Within r2SCAN+rVV10, a neutral W_Mn center in double perovskite Ca₂MnWO₆ (40-atom supercell, referenced to the pure elements) (remark: not the ground state; doubtful: it includes the strain energy of another functional's geometry) is found to have an E_f of 2.65 eV.